Compound & Symmetry & Case & Method & Result \\
\hline
monoclinic K$_8$Ba$_4$Y$_4$Se$_{11}$SI$_3$Br & P2$_1$/m, no. 11 & gap: HSE06, wavelength: 193, period: 100, width: 28, height: 150 & r2SCAN with the gap of HSE06, with independent particles & film refractive index at 193 nm 2.21; imaginary part of the film's refractive index at 193 nm 1.17 \\
trigonal Ta$_9$IrSb$_2$ & P$\bar{3}$, no. 147 & - & phonons alone in PBEsol, at 300 K & electron mean free path at room temperature 1.1 nm \\
tetragonal RaGeAs$_2$ & I$\bar{4}$2d, no. 122 & temperature: 300 & r2SCAN+rVV10 & highest principal lattice thermal conductivity (LTC) at room temperature from an r2SCAN phonon BTE calculation 1.11 W m⁻¹ K⁻¹; directionally averaged lattice thermal conductivity κ$_l$ at room temperature for a monoisotopic composition (Peierls–Boltzmann equation, r2SCAN) 0.98 W m⁻¹ K⁻¹; four-phonon scattering rate of heat-carrying phonons normalized to their total rate at room temperature (Boltzmann equation, r2SCAN functional) 9.7 %; phonon mean free path at which the normalized cumulative κ$_L$ reaches 0.5 (BTE with r2SCAN, T = 300 K) 19.8 nm; r2SCAN phonon thermal conductivity in the a direction at room temperature from Boltzmann transport theory 1.11 W m⁻¹ K⁻¹; b-axis κ$_l$ at room temperature obtained by solving the BTE with the r²SCAN functional 1.11 W m⁻¹ K⁻¹ \\
Ag2Cr2O7 & P-1 & - & HSE06 hybrid DFT & theoretical direct gap E$_g$^dir 2.50 eV \\
CaFeSb4O12 & P-1 & - & r2SCAN+U & magnetization M 0.00 μB/atom \\
orthorhombic Hf$_2$ZrO$_3$N$_2$ & Cmcm, no. 63 & - & r2SCAN meta-GGA & mean atomic volume 14.1 Å3/atom \\
tetragonal LiGa$_2$SbTe$_2$ & I$\bar{4}$m2, no. 119 & - & r2SCAN+rVV10, without spin-orbit coupling, over all directions & conduction-band effective mass 0.12 m₀ \\
rhombohedral Re$_2$B$_3$ & R$\bar{3}$m, no. 166 & - & r2SCAN+rVV10 & shear modulus of elasticity 185 GPa; modulus of elasticity 472 GPa \\
tetragonal InAlP$_2$ & P$\bar{4}$2c, no. 112 & - & r2SCAN+rVV10 & magnetization M 0.00 μB/atom \\
MgBe2O3 & Imm2 & - & r2SCAN meta-GGA & magnetization M 0.00 μB/atom \\
monoclinic Zr$_4$Nb$_4$Ni & C2/m, no. 12 & - & linear response in r2SCAN & total EPC strength 1.29 \\
cubic Li$_3$MgHf$_{12}$N$_{16}$ & Im$\bar{3}$m, no. 229 & - & r2SCAN meta-GGA & reflectance contrast between polarisations at 633 nm 0 points; avg. imaginary dielectric constant from band-to-band transitions (800–2500 nm) 0.3; spectrally averaged (700–1350 nm) volume-normalised absorption of a small nanosphere in water 34.6 μm² per μm³; spectrally averaged (400–700 nm) volume-normalised absorption of a small nanosphere in water 12.6 μm² per μm³ \\
BeAlAsTe & P3m1 & temperature: 300 & Boltzmann equation in r2SCAN & r2SCAN direction-averaged lattice thermal conductivity κ$_L$ at room temperature 49.8 W m⁻¹ K⁻¹; r2SCAN BTE phonon thermal conductivity κ$_{ph}$ in the direction of poorest heat conduction at room temperature 37.68 W m⁻¹ K⁻¹; ratio of maximum to minimum directional lattice thermal conductivity at room temperature from the Boltzmann transport equation with the r2SCAN functional 1.48; mean fractional phonon linewidth at room temperature from r²SCAN Boltzmann transport calculations 0.33 %; fractional contribution of intermode tunnelling to κ$_{ph}$ at room temperature from the phonon Boltzmann equation in r2SCAN 0.03 % \\
trigonal CrSiS$_3$ & P$\bar{3}$1m, no. 162 & - & HSE06 hybrid DFT & theoretical electronic band gap 2.27 eV \\
RaO & P63/mmc & - & r2SCAN meta-GGA & magnetization M 0.00 μB/atom \\
orthorhombic Hf$_7$Cu$_{10}$ & Cmce, no. 64 & - & r2SCAN meta-GGA & formation energy from the elements -0.19 eV atom⁻¹ \\